{"formula": "Zr5Te3S", "sg": "#8", "xc": "r2SCAN", "mean density of states in a window of roughly ±0.4 eV centred on EF [states/eV per atom]": 0.616, "mixing enthalpy with respect to I4/m Zr5Te4 and I4/m Zr5S4 [meV/atom]": 13.43}
{"formula": "Ru3Ag2Cu2", "sg": "#2", "xc": "HSE06", "mean density of states in a window of roughly ±0.4 eV centred on EF [states/eV per atom]": 0.659}
{"formula": "NbV2", "sg": "P63/mmc", "case": "Hf substituting for V (6-fold site), 1 in 24", "xc": "PBEsol", "mean density of states in a window of roughly ±0.4 eV centred on EF [states/eV per atom]": 1.026}
{"formula": "TaSn3S7Se", "sg": "#156", "case": "neutral S-site vacancy (site 5 of 7), 36-atom host supercell", "xc": "HSE06+D3(BJ)", "mean density of states in a window of roughly ±0.4 eV centred on EF [states/eV per atom]": 0.089}
{"formula": "Ta2N", "sg": "#162", "case": "Sb dopant on a Ta site, site fraction 1/18", "xc": "PBEsol", "mean density of states in a window of roughly ±0.4 eV centred on EF [states/eV per atom]": 0.394}
{"formula": "HfV2H4", "sg": "I41/a", "case": "Ni substituting for V, 12.5% Ni", "xc": "r2SCAN", "mean density of states in a window of roughly ±0.4 eV centred on EF [states/eV per atom]": 0.412}
{"formula": "Fe9PtNi2", "sg": "#123", "case": "Al dopant on a Fe site (next to 8 Fe), site fraction 1/18", "xc": "r2SCAN", "mean density of states in a window of roughly ±0.4 eV centred on EF [states/eV per atom]": 0.793, "spin polarization P close to the Fermi level [%]": -63.82, "maximum site-projected spin moment [μ_B]": 3.007}
{"formula": "6R-TaS2", "sg": "#160", "case": "Mg dopant on a Ta site (site 1 of 2), site fraction 1/8", "xc": "HSE06", "mean density of states in a window of roughly ±0.4 eV centred on EF [states/eV per atom]": 0.297}
{"formula": "Ca2Ag2CoO2S2", "sg": "#139", "xc": "PBEsol", "remark": "doubtful: the average over energy may be far from the value at the Fermi level itself, and can even change the other way", "mean density of states in a window of roughly ±0.4 eV centred on EF [states/eV per atom]": 0.417}
{"formula": "Sr2Au4AgSn3", "sg": "#115", "case": "neutral Au-site vacancy (site 2 of 3), 30-atom host supercell", "xc": "LDA", "mean density of states in a window of roughly ±0.4 eV centred on EF [states/eV per atom]": 0.425}
{"formula": "TaSi2C3", "sg": "#8", "xc": "HSE06", "mean density of states in a window of roughly ±0.4 eV centred on EF [states/eV per atom]": 0.203}
{"formula": "Sr2IrCu3Ga4", "sg": "#115", "case": "neutral Sr-site vacancy, 30-atom host supercell", "xc": "HSE06", "mean density of states in a window of roughly ±0.4 eV centred on EF [states/eV per atom]": 0.424}